Calculated properties

1. TeSe [P4/mmm]: PET-OMat-S (machine-learned potential) cell volume per atom 27.8 Å^3/atom
2. chalcopyrite Ga2PAs [I-42d], (110) surface, 13.7 Å film: PBE+D3 ionisation energy 5.10 eV
3. orthorhombic Mo2WSn6 [C222]: PET-OMAD-S (machine-learned potential) Hill shear modulus 69.09 GPa, Hill-averaged Young's modulus 177.6 GPa, ω_max(Γ) of the simulation cell 211.5 cm⁻¹, mixing energy relative to MoSn2 and WSn2 in the P6222 structure -0.841 meV per atom, Poisson's ratio νH in the Hill approximation 0.285, longitudinal acoustic velocity (polycrystalline average) 4.673 km/s
4. orthorhombic CuTeBr [Fddd], 2D sheet, 1 monolayer: PBE+D3(BJ) effective mass of electrons 1.61 m₀
5. zinc-blende AlAs [F-43m], (110) surface, 6.1 Å film: PET-MAD-S 1.6+D3(BJ) (machine-learned potential) E_surf 1.03 J m⁻²
6. monoclinic AuCuAl2(100) surface [P21/m], 18.6 Å thick film: RPBE N(E) within ~0.2 eV of EF 0.248 states/eV per atom
7. orthorhombic NbWMo2S8 [Pmm2], vanadium on the molybdenum site (site 1 of 2), 1 in every 4 substituted: rev-vdW-DF2 unit-cell parameter a 3.210 Å, b-axis lattice constant 12.16 Å, lattice parameter c 5.555 Å, average distance from the dopant site to its 6 nearest neighbors 2.372 Å, lattice volume change on a per-atom basis -0.371 %
8. hexagonal WN(11-20) surface [P63mc], 8.7 Å thick film: PBE work function Φ 4.10 eV; vs observed: WN (phase not stated): work function 5 eV (capacitor top electrode material)
9. orthorhombic InAlP2(010) surface [Pmc21], 13.8 Å thick film: PET-OMat-S+D3(BJ) (machine-learned potential) E_surf 0.84 J m⁻²
10. β-Si3N4, boron on the silicon site (B_Si), 1 in every 12 substituted: PBE (remark: doubtful) total spin moment per cell 0.000 μ_B, highest spin magnetic moment among all atomic sites 0.000 μ_B
11. rhombohedral InSbSeTe2 [R3m], iodine on the tellurium site (I_Te) (6-fold site), 1 in every 14 substituted: PBE+D3 (remark: doubtful: it includes the strain energy of another functional's geometry) energy of substitution -0.84 eV
12. Au [Im-3m], (111) surface, 8.6 Å film: LDA N(E) within ~0.2 eV of EF 0.354 states/eV per atom